Calculated properties

diamond cubic Si (Fd-3m), Au on Si's site next to Bi on Si's site, charge +1, spin 3/2, about C3v symmetry, nucleus: Si with 4 Si at 2.35 to 2.36 Å, 5.69 Å from the atom with the most spin, mean of 3 alike by PBEsol on HSE06 geometries (remark: the ground state is unsure; not a gapped ground state in this method; the isotropic part lacks core polarization) → isotropic part of the ²⁹Si hyperfine tensor -5.86 MHz, anisotropic ²⁹Si hyperfine constant b (A∥ = a + 2b) -1.59 MHz
4H-carborundum, Ru_i center, 4H polytype, charge +1, spin 1/2, about Cs symmetry, nucleus: Si with 4 C at 1.86 to 1.93 Å and 1 Ru at 2.63 Å, 2.63 Å from the atom with the most spin by PBEsol on HSE06 geometries (remark: the isotropic part lacks core polarization) → isotropic part of the ²⁹Si hyperfine tensor -47.3 MHz, anisotropic ²⁹Si hyperfine constant b (A∥ = a + 2b) -1.43 MHz